Within BLYP, Al$_{5}$Ni$_{2}$La [Immm, orthorhombic] is found to have a density of states within about 0.4 eV of the Fermi energy of 0.357 states/eV per atom.
A neutral Cr-on-As antisite in BaCuCrAs2 [I-4m2] (25-atom cell, from the pure elements) was studied in r2SCAN+rVV10 (remark: doubtful: it includes the strain energy of another functional's geometry), where its defect formation energy equals 4.06 eV.
spinel silicon nitride was studied in WC, where its calculated widest band gap in the vicinity of the Fermi level equals 3.327 eV and its calculated energy of the lowest unoccupied state relative to the highest occupied state equals 3.327 eV. Experimentally, it has a band gap of 4.8 eV (c (cubic)).
Within HSE06 hybrid DFT, HgCd$_{3}$S$_{4}$ [P$\bar{4}$m2, tetragonal] is found to have a calculated widest band gap in the vicinity of the Fermi level of 1.600 eV and a calculated energy of the lowest unoccupied state relative to the highest occupied state of 1.600 eV.
Within r2SCAN+SOC, a gallium substitutional on copper in infinite-layer CuCaO$_{2}$ (site fraction 1/8) is found to have a substitution energy of -1.66 eV.
the In$_{4}$Ag$_{5}$ (010) surface [P$\bar{1}$, triclinic] (9.1 Å thick film) was studied in optPBE-vdW, where its density of states within about 0.2 eV of the Fermi energy equals 0.380 states/eV per atom.
Bi$_{2}$Ni$_{2}$ZrMg [I$\bar{4}$2d, tetragonal] was studied in GGA-PBEsol (remark: without LO-TO splitting), where its highest phonon wavenumber at q = 0 (without LO–TO splitting) equals 236 cm^-1.
Within PET-MAD-S 1.6 (machine-learned potential), Ti2PBi [P63/mmc] is found to have a C44 of 93.01 GPa, a Poisson's ratio (Hill) of 0.234, a v$_{L}$ (polycrystal) of 5.189 km s⁻¹, a polycrystalline shear wave velocity of 3.060 km s⁻¹ and an elastic-constant Debye temperature T$_{D}$ of 380.6 K.
Within GGA-PBEsol, the TiCs$_{2}$F$_{4}$Cl$_{2}$ (010) surface [C2/m, monoclinic] (10.3 Å thick film) is found to have an E$_{surf}$ of 0.12 J m⁻².
the Ti$_{2}$Se (100) surface [C2/m, monoclinic] (6.9 Å thick film) was studied in mBEEF, where its density of states within about 0.2 eV of the Fermi energy equals 1.193 states/eV per atom.
the In$_{2}$PAs (100) surface [Pca2$_{1}$, orthorhombic] (3.6 Å thick film) was studied in HSE06 hybrid DFT, where its VBM depth below vacuum equals 5.82 eV.
Within r2SCAN meta-GGA, BiAg$_{3}$O$_{4}$ [P$\bar{4}$3n, cubic] is found to have an elastic-constant Debye temperature T$_{D}$ of 158.7 K.
Within HSE06 hybrid DFT, a (101) film of Sc3CuAl2 (about 12 Å thick ({310} on the underlying cubic axes)) is found to have an E$_{vac}$ − E$_{F}$ of 3.55 eV.
Within N12-SX, an isolated sheet of ZrHf$_{3}$S$_{8}$ [R$\bar{3}$m, rhombohedral] (2-layer slab) is found to have a calculated electronic band gap of 2.03 eV.
Within HSE06 hybrid DFT, a neutral In vacancy (next to 6 Ca and 3 Zn) in CaZnIn [P31m] (27-atom cell, from the pure elements) (remark: doubtful: it includes the strain energy of another functional's geometry) is found to have a defect formation energy of 0.59 eV.
Within r2SCAN-L, Sn$_{6}$S$_{5}$ [C2/m, monoclinic] is found to have a calculated electronic band gap of 0.00 eV.